DFT results

otherwise H-terminated Si(001)-(2×1) with nonrebonded SB steps, reaction SiH2(g) → SiH2* (addition to dangling bonds; the Si atom bridges the two sites) at two neighbouring atoms of a step's edge (bare Si and bare Si), surface cell area 4.73 nm² / rev-vdW-DF2//r2SCAN+rVV10 (remark: r2SCAN+rVV10 missed its lab check on barriers; a barrierless path may exist; a spin crossing wasn't calculated; its electronic state is in doubt) / activation barrier from the adsorbed state 0.02 eV
SiO2(101) (α-cristobalite) with a surface hydroxyl density of 4.9 nm⁻² in the form of single silanols, etch step (*O)3Si(OH) + FNO(g) → (*O)3SiF + OH(NO)(g) (FNO replacing OH), surface unit cell of 1.63 nm² / r2SCAN+rVV10 (remark: this method missed its lab check on barriers; a lower path may exist) / intrinsic activation energy (relative to the adsorbed reactant) 0.64 eV / TS energy relative to separated reactants 0.14 eV / reverse reaction barrier with the products still adsorbed 0.96 eV / overall activation barrier including product desorption (maximum energy increase from any state to a subsequent one) 0.64 eV